Q: What does AM05 give for Ti4PdPt3SnSi3 [R3m, rhombohedral] (remark: doubtful: it includes the strain energy of another functional's geometry)?
A: The mixing enthalpy with respect to P-43m Ti4PdPt3Sn4 and P-43m Ti4PdPt3Si4 is 21.18 meV/atom.